AM05 gives monoclinic Ca4As7P (Cm) (remark: doubtful: it includes the strain energy of another functional's geometry) an energy of mixing ΔE_mix (reference states: CaAs2 and CaP2, both in space group P21/m) of 5.266 meV/atom.